Within r2SCAN on HSE06 geometries, the Ru(Si) defect in β-SiC (3C polytype, charge +1, spin 1/2, about D2d symmetry, nucleus: Si with 4 C at 1.88 to 1.89 Å, 6.17 Å from the atom with the most spin, mean of 4 alike) (remark: the isotropic part lacks core polarization) is found to have a Fermi-contact hyperfine coupling a for silicon-29 of -1.95 MHz and a ²⁹Si anisotropic hyperfine parameter b (with A∥ = a + 2b) of -0.42 MHz.